Simulation summary

We ran LDA on AlInAuCuTe4 (I-4) and found that its enthalpy of formation is -0.23 eV/atom.